Simulation summary

Q: What does DFT (LDA) give for Al2InN3 (space group P-3m1, no. 164) (biaxially strained by -1% in the (0001) plane)?
A: The mean electron mass is 0.36 electron masses.

Task: estimate the DFT-PBEsol result for AlLiLu4Se8 (space group F-43m, no. 216) (biaxially strained by -1.2% in the (110) plane).
Answer: mean electron mass 0.27 electron masses

Task: estimate the DFT-r2SCAN result for LuO3Y (space group Pm-3m, no. 221).
Answer: mean electron mass 0.59 electron masses

Task: estimate the DFT-r2SCAN result for Al4As2PSb (space group Pmm2, no. 25).
Answer: mean electron mass 0.29 electron masses

Q: What does DFT-PBE give for BrCs2H (space group P4/mmm, no. 123)?
A: The mean electron mass is 0.40 electron masses.

Q: What does DFT-PBE give for rutile O2Ti (space group P4_2/mnm, no. 136) (remark: doubtful)?
A: The mean electron mass is 0.81 electron masses.
As measured, O2Ti (anatase, I41/amd) has an electron mass of 1 m_e (smallest effective mass, slightly oxygen-deficient).

Q: What does PW91 give for KCuH2O2 (space group C2) (at 2.5 GPa)?
A: The mean electron mass is 0.79 electron masses.

Q: What does DFT-PBEsol give for AgAlSSe (space group I2_12_12_1, no. 24)?
A: The mean electron mass is 0.17 electron masses.

Q: What does DFT-PBEsol give for BaO3P (space group P2_1/c, no. 14) (remark: doubtful)?
A: The mean electron mass is 1.73 electron masses.

Q: What does DFT-PBE give for Cu2KNbSe4 (space group Ama2, no. 40) ((001) in-plane biaxial strain of -2.4%, no out-of-plane cell relaxation) (remark: doubtful)?
A: The mean electron mass is 1.43 electron masses.

Q: What does r2SCAN+D3(BJ) give for Ga4SSe3 (space group P3m1, no. 156) (biaxially strained by -1.5% in the (0001) plane)?
A: The mean electron mass is 0.50 electron masses.

Q: What does DFT-PBE give for HgS2Zn (space group P6_3mc, no. 186)?
A: The mean electron mass is 0.06 electron masses.